Computed values

## clean monoclinic HfO₂(-111) slab, As atom (bonded to 3 H, and to Hf of the surface) of intact adsorbed AsH3, surface concentration Γ = 0.76 nm⁻²
r²SCAN on r²SCAN+rVV10 geometries results
ground-state Bader charge of As: 0.70 e
As Bader charge (core-hole state, incl. hole charge): 0.55 e
change in adsorbate Bader electron population from the ground state to the core-hole state (overestimates electron transfer): 0.17

## B3 aluminum arsenide, vacancy–beryllium complex (V_As–Be_Al), net charge 0 e
r²SCAN results
remark: the vacancy's electrons may be shared out unevenly
As Bader charge averaged over 3 atoms located 2.8 Å from the center of the defect: -2.05 e
Al Bader charge averaged over 3 atoms located 3.1 Å from the center of the defect: 1.47 e
As Bader charge averaged over 6 atoms located 4.2 Å from the center of the defect: -1.96 e
Al Bader charge averaged over 3 atoms located 4.8 Å from the center of the defect: 1.99 e

## bare Co(0001) slab, As atom (bonded to 3 H, and to Co of the surface) of intact adsorbed AsH3, surface concentration Γ = 1.19 nm⁻²
r²SCAN on r²SCAN+rVV10 geometries results
remark: at best metastable, as a reacted form is lower
ground-state Bader charge of As: 0.75 e
As Bader charge (core-hole state, incl. hole charge): 0.45 e
change in adsorbate Bader electron population from the ground state to the core-hole state (overestimates electron transfer): 0.73

## CuAu-I ordered InGaAs₂ [P-4m2, #115], zinc–tin complex (Zn_Ga–Sn_In), net charge 0 e, In/Ga ordering on alternate (001) planes, unlike the near-random real alloy
r²SCAN results
QTAIM charge of a single As atom 1.5 Å away from the defect centre: -0.67 e
QTAIM charge of a single As atom 3.2 Å away from the defect centre: -0.70 e
As Bader charge averaged over 2 atoms located 3.3 Å from the center of the defect: -0.69 e
QTAIM charge of a single As atom 3.4 Å away from the defect centre: -0.68 e
In Bader charge averaged over 2 atoms located 3.6 Å from the center of the defect: 0.70 e
Ga Bader charge averaged over 2 atoms located 3.6 Å from the center of the defect: 0.68 e

## zinc-blende GaAs [F-43m], As on Ga's site next to Si on Ga's site, charge +1
r²SCAN results
QTAIM charge of a single As atom 4.5 Å away from the defect centre: -0.56 e
QTAIM charge of a single Ga atom 4.5 Å away from the defect centre: 0.67 e
Ga Bader charge averaged over 5 atoms located 5.3 Å from the center of the defect: 0.67 e
QTAIM charge of a single Ga atom 6.0 Å away from the defect centre: 0.66 e

## diamond-cubic germanium, sulfur–arsenic complex (S_Ge–As_Ge), at the measured lattice, charge +1, atom: As with 3 Ge at 2.45 Å, part of the defect
r²SCAN results
ground-state Bader charge of As: -0.33 e